DFT results

Compound; System; Theory; Remark; Thermodynamic threshold energy at 0 K [eV]
gas-phase dissociative electron attachment e⁻ + ZnEt2(NCMe) → ZnEt(NCMe)⁻ (as loosely held pieces) + C2H5; NCMe: acetonitrile; B2GP-PLYP-D3(BJ)//ωB97X-D3(BJ); not checked against measurements; 1.82